First-principles data

At the PBEsol level, the (010) surface of TiB [Pnma] (4.6 Å film) shows a density of states within about 0.2 eV of the Fermi level of 0.880 states/eV per atom. At the r2SCAN level, Mg_i^{×} in D019 SnMg3 (supercell of 24 atoms, under tin-rich conditions) shows a defect formation energy of 1.90 eV.